aqueous cleavage of the Si-O bond of Si(OH)$_{3}$-OC(O)CH$_{3}$ (a cluster model of deposited SiO$_{2}$) by HF, plus 3 explicit H2O, etchant conc. 1 M, proceeding associatively; PBE0-D3(BJ)/SMD//B3LYP-D4 (remark: this method missed its lab check; in ωB97M-V/SMD it lies below a neighboring minimum, so is no barrier from that side); ΔG(TS3, Si–O cleavage + H transfer) vs. separated reactants at 25 °C 3.5 kJ/mol
H$_{3}$PO$_{4}$-assisted hydrolysis of the Si-O bond of Si(OH)F$_{2}$-OH in aqueous solution, plus 3 explicit H2O, etchant conc. 1 M, proceeding associatively; ωB97M-V/SMD//B3LYP-D4 (remark: this method missed its lab check; in ωB97M-V/SMD it lies below a neighboring minimum, so is no barrier from that side); G$_{rel}$ of the 3rd TS (H transfer, T = 25 °C, zero at separated reactants) 25.4 kJ/mol
Ge–O bond cleavage in Ge(OGeH$_{3}$)$_{2}$(OH)-OGeH$_{3}$ (a cluster model of GeO$_{2}$) by F⁻ in aqueous solution, plus 3 explicit H2O, etchant conc. 1 M, proceeding associatively; r2SCAN-D4/SMD//B3LYP-D4 (remark: this method missed its lab check; in ωB97M-V/SMD it lies below a neighboring minimum, so is no barrier from that side); G$_{rel}$ of the 3rd TS (Ge-O bond-breaking step, T = 25 °C, zero at isolated reactants) 58.4 kJ/mol
the aqueous cleavage of the In-Sb bond of In(OH)2(H2O)-SbH2 (a cluster model of InSb) by HCl, 3 further explicit waters, etchant at 1 mol/L, its parts already together, a path on which the metal first binds the new group; ωB97M-V/SMD//B3LYP-D4 (remark: this method missed its lab check; the vibrations don't confirm a saddle; includes the metal's uptake of water; the metal may hold too few waters); G$_{rel}$ of the 3rd TS (In-Sb bond-breaking step, T = 25 °C, zero at isolated reactants) 1.8 kJ/mol
aqueous Ge-O scission with HF as the etching species (Ge(OH)$_{3}$-OGe(OH)$_{3}$ cluster for GeO$_{2}$), plus 2 explicit H2O, etchant conc. 1 M, proceeding associatively; r2SCAN-D4/SMD//B3LYP-D4 (remark: this method missed its lab check; the vibrations don't confirm a saddle); G$_{rel}$ of the 3rd TS (Ge-O bond-breaking step, T = 25 °C, zero at isolated reactants) 15.7 kJ/mol
cleavage of the Si–N bond in the silicon nitride model cluster Si(NH$_{2}$)(OH)$_{2}$-NH$_{2}$ by aqueous OH⁻ in the presence of N(CH$_{3}$)$_{4}$⁺, microsolvated by 3 additional H2O, c(preassociated etchant) = 1 mol/L, associative path; LC-ωPBE-D3(BJ)/SMD//B3LYP-D4 (remark: this method missed its lab check; in ωB97M-V/SMD it lies below a neighboring minimum, so is no barrier from that side); ΔG(TS3, Si–N cleavage + H transfer) vs. separated reactants at 25 °C 10.5 kJ/mol
H$_{2}$PO$_{4}$⁻-induced splitting of the Si–N bond of the water-solvated silicon nitride cluster Si(NHSiH$_{3}$)(NH$_{2}$)$_{2}$-NHSiH$_{3}$, plus 3 explicit H2O, etchant conc. 1 M, proceeding associatively; ωB97M-V/C-PCM//B3LYP-D4 (remark: this method missed its lab check); G$_{rel}$ of the 3rd TS (Si-N bond-breaking step, T = 25 °C, zero at isolated reactants) 22.8 kJ/mol; relative free energy of the product complex (PC) at 25 °C, with the sum of the isolated reactants set to zero -18.9 kJ/mol
Ta-O scission by HOAc (aqueous, Ta$_{2}$O$_{5}$ modeled as the cluster TaO(OH)$_{2}$-OTaO(OH)$_{2}$), plus 3 explicit H2O, etchant conc. 1 M, route beginning with attachment of the incoming group to the metal; ωB97M-V/SMD//B3LYP-D4 (remark: this method missed its lab check; in ωB97M-V/SMD it lies below a neighboring minimum, so is no barrier from that side; includes the metal's uptake of water; the metal may hold too few waters; forms with a further bridge, which can be much lower, were left out); G$_{rel}$ of the 3rd TS (H transfer, T = 25 °C, zero at separated reactants) -64.2 kJ/mol